{"compound": "IrRhCu2", "space_group": "P4mm", "method": "DFT-PBEsol", "DOS within ~0.2 eV of EF [states/eV per atom]": 0.860, "Fermi velocity averaged over the Fermi surface [10⁵ m/s]": 3.122, "shear modulus (VRH average) [GPa]": 105.1, "aggregate Young's modulus Y (VRH) [GPa]": 274.0, "c11 [GPa]": 386.8, "c12 [GPa]": 165.2}
{"compound": "HgSbP", "space_group": "Cm", "system": "+1.6% uniaxial strain along [010], other dimensions held", "method": "HSE12s", "DOS within ~0.2 eV of EF [states/eV per atom]": 0.063}
{"compound": "TaNi2Ga", "space_group": "P4/mmm", "method": "r²SCAN+rVV10", "DOS within ~0.2 eV of EF [states/eV per atom]": 0.660, "Fermi velocity averaged over the Fermi surface [10⁵ m/s]": 4.858}
{"compound": "Zr2Cd", "space_group": "P63/mmc", "method": "DFT-PBEsol", "DOS within ~0.2 eV of EF [states/eV per atom]": 1.505, "intraband plasma frequency ωp (isotropic average) [eV]": 3.353, "Drude plasma frequency for light polarized in the basal plane [eV]": 3.074, "ωp ∥ c [eV]": 3.850, "orientationally averaged ρλ figure of merit [10⁻¹⁶ Ω m²]": 12.35, "basal-plane resistivity scaling figure of merit (ρ0λ) [10⁻¹⁶ Ω m²]": 14.32}
{"compound": "Ca2PdZn2", "space_group": "Immm", "method": "DFT-PBEsol", "DOS within ~0.2 eV of EF [states/eV per atom]": 0.575, "shear modulus (VRH average) [GPa]": 23.26, "aggregate Young's modulus Y (VRH) [GPa]": 61.06, "intraband plasma frequency ωp (isotropic average) [eV]": 4.646, "orientationally averaged ρλ figure of merit [10⁻¹⁶ Ω m²]": 13.45, "Poisson's ratio (Hill)": 0.313}
{"compound": "Y2ZrN3", "space_group": "I4/mmm", "method": "DFT-HSE06", "DOS within ~0.2 eV of EF [states/eV per atom]": 0.163}
{"compound": "AuAl", "space_group": "Pm-3m", "method": "MS2", "DOS within ~0.2 eV of EF [states/eV per atom]": 0.351, "Fermi velocity averaged over the Fermi surface [10⁵ m/s]": 10.46}
{"compound": "L21 ZrNi2Ga", "method": "DFT-r2SCAN", "DOS within ~0.2 eV of EF [states/eV per atom]": 0.762, "Fermi velocity averaged over the Fermi surface [10⁵ m/s]": 3.331, "intraband plasma frequency ωp (isotropic average) [eV]": 4.227, "orientationally averaged ρλ figure of merit [10⁻¹⁶ Ω m²]": 10.04}
{"compound": "BaLaAu2As2", "space_group": "P-3m1", "system": "on the lattice of BaLaNi2As2", "method": "DFT-PBEsol", "DOS within ~0.2 eV of EF [states/eV per atom]": 0.359, "intraband plasma frequency ωp (isotropic average) [eV]": 2.690, "Drude plasma frequency for light polarized in the basal plane [eV]": 3.196, "orientationally averaged ρλ figure of merit [10⁻¹⁶ Ω m²]": 30.10, "basal-plane resistivity scaling figure of merit (ρ0λ) [10⁻¹⁶ Ω m²]": 21.62}
{"compound": "AgPt7Ge2", "space_group": "Cm", "method": "DFT-r2SCAN", "remark": "doubtful", "DOS within ~0.2 eV of EF [states/eV per atom]": 0.475}
{"compound": "YZrF6", "space_group": "Fm-3m", "system": "on the lattice of ScZrF6", "method": "DFT (LDA)", "DOS within ~0.2 eV of EF [states/eV per atom]": 0.559}
{"compound": "Sr2Cu2In", "space_group": "Immm", "method": "DFT-HSE06", "DOS within ~0.2 eV of EF [states/eV per atom]": 0.383}
{"compound": "LaNiCuSi", "space_group": "P63mc", "system": "on the lattice of SrNiCuSi", "method": "MGGAC", "DOS within ~0.2 eV of EF [states/eV per atom]": 0.703}
{"compound": "PtCu", "space_group": "Pm-3m", "method": "OFR2", "DOS within ~0.2 eV of EF [states/eV per atom]": 1.262, "Fermi velocity averaged over the Fermi surface [10⁵ m/s]": 2.934}
{"compound": "ErCu4Zn", "space_group": "F-43m", "system": "on the lattice of ScCu4Zn", "method": "DFT-PBEsol", "DOS within ~0.2 eV of EF [states/eV per atom]": 1.194, "near-EF spin polarization [%]": -60.21, "maximum atom-resolved spin moment [μ_B]": 2.597}
{"compound": "Zr3ScAg4", "space_group": "I4mm", "method": "WC", "DOS within ~0.2 eV of EF [states/eV per atom]": 0.640}
{"compound": "Ti4AlSiN2", "space_group": "P-6m2", "method": "DFT-HSE06", "DOS within ~0.2 eV of EF [states/eV per atom]": 0.362}
{"compound": "Cd2Fe3Si", "space_group": "R-3m", "system": "+0.8% biaxial strain in the (0001) plane", "method": "DFT-r2SCAN", "DOS within ~0.2 eV of EF [states/eV per atom]": 0.509, "near-EF spin polarization [%]": -40.38, "maximum atom-resolved spin moment [μ_B]": 2.679, "strain-induced change in total energy [meV atom⁻¹]": 0.981, "average in-plane stress (tensile positive) [GPa]": 1.636}
{"compound": "Ti6In2N", "space_group": "P-3m1", "system": "on the lattice of Ti6Al2N", "method": "DFT-r2SCAN", "DOS within ~0.2 eV of EF [states/eV per atom]": 1.001}
{"compound": "Ta2Ru3", "space_group": "I4/mmm", "method": "r²SCAN+SOC", "DOS within ~0.2 eV of EF [states/eV per atom]": 0.629}
{"compound": "Y3Zn2Si", "space_group": "P4/mmm", "system": "on the lattice of Y3Zn2Ga", "method": "DFT-PBEsol", "DOS within ~0.2 eV of EF [states/eV per atom]": 0.680}
{"compound": "ScCoC2", "space_group": "Amm2", "method": "N12-SX", "DOS within ~0.2 eV of EF [states/eV per atom]": 0.136}
{"compound": "InSnSb", "space_group": "P63mc", "system": "-2.4% uniaxial strain along [0001]", "method": "DFT (LDA)", "remark": "doubtful", "DOS within ~0.2 eV of EF [states/eV per atom]": 0.393}
{"compound": "BaCoF6", "space_group": "R-3m", "method": "DFT-PBEsol", "DOS within ~0.2 eV of EF [states/eV per atom]": 0.852, "near-EF spin polarization [%]": -99.98, "maximum atom-resolved spin moment [μ_B]": 0.744}
{"compound": "HfSe", "space_group": "P63/mmc", "method": "DFT-HSE06", "DOS within ~0.2 eV of EF [states/eV per atom]": 0.265, "Fermi velocity averaged over the Fermi surface [10⁵ m/s]": 4.883}
{"compound": "AgCuO2", "space_group": "Pmna", "method": "DFT-PBEsol", "DOS within ~0.2 eV of EF [states/eV per atom]": 0.502, "E − E(Pmmm) [meV atom⁻¹]": 20.93}
{"compound": "ScNi4Ga", "space_group": "F-43m", "method": "HISS", "DOS within ~0.2 eV of EF [states/eV per atom]": 0.473}
{"compound": "tetrataenite (NiFe)", "system": "-1.5% uniaxial strain along [100]", "method": "optPBE-vdW", "DOS within ~0.2 eV of EF [states/eV per atom]": 0.647, "near-EF spin polarization [%]": -42.58, "maximum atom-resolved spin moment [μ_B]": 2.615, "strain-induced change in total energy [meV atom⁻¹]": 2.601, "axial stress under uniaxial loading (tensile positive) [GPa]": -4.462, "expt.": "unstrained Fe0.5Ni0.5 (alloy, Fm-3m): ordered moment = 2.6 μB (for Fe, neutron diffraction and magnetometry)"}
{"compound": "CoNi2Cu", "space_group": "R-3m", "method": "DFT-r2SCAN", "DOS within ~0.2 eV of EF [states/eV per atom]": 0.852, "Fermi velocity averaged over the Fermi surface [10⁵ m/s]": 3.958, "near-EF spin polarization [%]": -66.27, "maximum atom-resolved spin moment [μ_B]": 1.986}
{"compound": "Mo3Pb", "space_group": "Pm-3n", "system": "on the lattice of Mo3Sn", "method": "SG4", "DOS within ~0.2 eV of EF [states/eV per atom]": 0.619}
{"compound": "Ni2GeSb", "space_group": "P-6m2", "method": "WC", "remark": "doubtful", "DOS within ~0.2 eV of EF [states/eV per atom]": 0.515}
{"compound": "Ir5Au", "space_group": "P4/mmm", "method": "DFT-HSE06", "DOS within ~0.2 eV of EF [states/eV per atom]": 0.672, "shear modulus (VRH average) [GPa]": 159.3, "aggregate Young's modulus Y (VRH) [GPa]": 410.3, "c11 [GPa]": 611.4, "c12 [GPa]": 176.8, "c13 [GPa]": 227.1}